First-principles data

Compound, Symmetry, System, Theory, Remark, Three-axis average of the transverse orbital MR at a field-mean free path product of 100 T nm [%], Three-axis average of the transverse orbital MR at a field-mean free path product of 1000 T nm [%], "Longitudinal Lorentz-force magnetoresistance Δρ/ρ_0 (three-axis mean, B × mean free path = 100 T nm) [%]", "Longitudinal Lorentz-force magnetoresistance Δρ/ρ_0 (three-axis mean, B × mean free path = 1000 T nm) [%]"
AuCu3-type YIn3, No. 221, structure optimized with r2SCAN, PBEsol + Boltzmann transport with a constant mean free path, not checked against measurements, 1.9, 40, 1.4, 23
Pt2Al3, No. 164, structure optimized with r2SCAN, HSE06 + Boltzmann transport with a constant mean free path, not checked against measurements, 0.52, 16, 0.22, 5.4
HfWSi, No. 62, "r²SCAN meta-GGA geometry, axes labelled c, a, b from longest to shortest", PBEsol + Boltzmann transport with a constant mean free path, not checked against measurements, 3.2, 76, 1.5, 28
NiPdSi, No. 189, structure optimized with r2SCAN, r²SCAN+SOC + Boltzmann transport with a constant mean free path, not checked against measurements, 1.3, 47, 0.41, 11
Li4Sr3Sb4, No. 71, "structure optimized with r2SCAN, axes chosen so that c > b > a", LAK + Boltzmann transport with a constant mean free path, "not checked against measurements; without dispersion, so weakly bound layers or chains may lie too far apart; its Fermi surface is small, so slight doping could change this greatly", 2.3, 120, 0.29, 2.1
CsCl-type LiPd, -, structure optimized with r2SCAN, LAK + Boltzmann transport with a constant mean free path, not checked against measurements, 0.033, 1.4, 0.009, 0.53
Sc2Ni2In, No. 127, structure optimized with r2SCAN, LAK + Boltzmann transport with a constant mean free path, not checked against measurements, 2.8, 43, 0.80, 8.8
LaRh3B2, P6/mmm, r2SCAN structure, LAK + Boltzmann transport with a constant mean free path, not checked against measurements, 0.81, 36, 0.37, 11
K, Im-3m, r2SCAN structure, HSE06 + Boltzmann transport with a constant mean free path, not checked against measurements, 0.00, 0.001, 0.00, 0.00
CaRu2P2, I4/mmm, r2SCAN structure, r²SCAN+SOC + Boltzmann transport with a constant mean free path, not checked against measurements, 0.35, 14, 0.13, 5.6
CaRh3B2, No. 191, structure optimized with r2SCAN, PBEsol + Boltzmann transport with a constant mean free path, not checked against measurements, 1.8, 48, 0.36, 9.5
B19′ ZrCu, -, "structure optimized with r2SCAN, axes chosen so that c > b > a", PBEsol + Boltzmann transport with a constant mean free path, not checked against measurements; the lattice has imaginary phonons at 295 K in one or more functionals, 1.4, 39, 0.62, 14
TiOsGe, No. 46, "relaxed using the r2SCAN functional, c the shortest axis and b the longest", r²SCAN+SOC + Boltzmann transport with a constant mean free path, not checked against measurements, 1.8, 54, 0.48, 11
L12 Pt3Ga, -, structure optimized with r2SCAN, LAK + Boltzmann transport with a constant mean free path, not checked against measurements; the lattice has imaginary phonons at 295 K in one or more functionals, 0.80, 33, 0.65, 27
YMg4Cu, No. 65, "relaxed using the r2SCAN functional, c the shortest axis and b the longest", HSE06 + Boltzmann transport with a constant mean free path, not checked against measurements, 8.3, 110, 4.3, 38
rhombohedral Ni3Se2, R32, r2SCAN structure, r²SCAN+SOC + Boltzmann transport with a constant mean free path, not checked against measurements, 0.48, 19, 0.15, 5.2
TiRhSi, No. 62, "r²SCAN meta-GGA geometry, axes labelled c, a, b from longest to shortest", r²SCAN + Boltzmann transport with a constant mean free path, not checked against measurements, 1.3, 35, 0.76, 17
TlCu6S4, I4/mmm, r2SCAN structure, r²SCAN+SOC + Boltzmann transport with a constant mean free path, not checked against measurements, 2.5, 93, 0.76, 22
Lu2NiSn6, No. 65, "at the r2SCAN equilibrium geometry, lattice constants ordered a < c < b", r²SCAN+SOC + Boltzmann transport with a constant mean free path, not checked against measurements, 2.6, 76, 1.2, 21
rock-salt scandium phosphide, -, structure optimized with r2SCAN, PBEsol + Boltzmann transport with a constant mean free path, not checked against measurements, 1.0, 59, 0.089, 1.7
La2Pd2Pb, P4/mbm, r2SCAN structure, PBEsol + Boltzmann transport with a constant mean free path, not checked against measurements, 2.2, 51, 0.88, 9.8
ZrNiBi, No. 216, structure optimized with r2SCAN, LAK + Boltzmann transport with a constant mean free path, not checked against measurements, 0.47, 10, 0.35, 5.9
tantalum triselenide, No. 11, "r²SCAN meta-GGA geometry, axes labelled c, a, b from longest to shortest", r²SCAN + Boltzmann transport with a constant mean free path, "not checked against measurements; without dispersion, so weakly bound layers or chains may lie too far apart", 3.6, 110, 1.3, 22
K2SrIn7, No. 63, "structure optimized with r2SCAN, axes chosen so that c > b > a", HSE06 + Boltzmann transport with a constant mean free path, not checked against measurements, 3.8, 53, 1.7, 16